Computed values

S adsorbed on clean Ir(111), coverage 11.8 nm⁻², cell area 0.76 nm² | r²SCAN+rVV10 (remark: a rebuilt layer, which a real surface needn't reach; from a provisional projection) | mean ICOHP in the starting surface of the iridium–iridium back bonds that remain intact, surface Ir subsequently bonded to 1 added S -1.50 eV | mean ICOHP of the intact Ir–Ir back bonds after modification, for surface Ir bonded to 1 added S -1.42 eV